Calculated properties

Crystal; Space group; Method; Remark; ΔE_f [eV per atom]
Sc2PdAu; P4/mmm; MS-PBEl; doubtful: it includes the strain energy of another functional's geometry; -0.94